{"formula": "Bi2Br2ClI3", "case": "atomically thin sheet", "xc": "revPBE+D3(BJ)", "remark": "doubtful: it includes the strain energy of another functional's geometry", "mixing energy relative to isostructural Bi2Br3I3 and Bi2Cl3I3 sheets [meV per atom]": 0.264}
{"formula": "CuPt-ordered In0.5Ga0.5As", "case": "neutral gallium-on-arsenic antisite (next to 1 Ga and 3 In), 28 atoms per supercell, pure elements as reference", "xc": "DFT-PBEsol", "defect formation enthalpy ΔHf [eV]": 1.8}
{"formula": "ordered Ga0.6Al0.4Sb", "sg": "I-4m2, tetragonal", "xc": "MACE-MPA-0+D3(BJ) (machine-learned potential)", "volume per atom [Å3/atom]": 29}
{"formula": "WC-type NNb", "sg": "P-6m2, hexagonal", "case": "(11-20) surface plane, d_slab = 7.3 Å", "xc": "DFT (r2SCAN)", "density of states within about 0.2 eV of the Fermi energy [states/eV per atom]": 0.528}
{"formula": "Ge2TaTi", "sg": "Amm2, orthorhombic", "case": "(010) surface plane, d_slab = 7.5 Å", "xc": "PET-OMat-S (machine-learned potential)", "remark": "doubtful", "γ_surf [J/m²]": 1.4}
{"formula": "CSi2", "sg": "P3m1, trigonal", "case": "(11-20) surface plane, d_slab = 8.0 Å", "xc": "DFT (LDA)", "work function [eV]": 4.8}
{"formula": "L10 FePt", "sg": "P4/mmm", "case": "(101) surface, 4.4 Å film", "xc": "MEAM (force field)", "γ_surf [J/m²]": 2.3}
{"formula": "S4SnZr", "sg": "P2/m, monoclinic", "xc": "PBE+D3(BJ)", "cell length a [Å]": 5.732, "cell length b [Å]": 3.642, "c [Å]": 6.406, "ρ [g/cc]": 4.202, "average distance from each atom to its closest neighbor [Å]": 2.557, "conventional unit-cell parameter β [deg]": 91.98}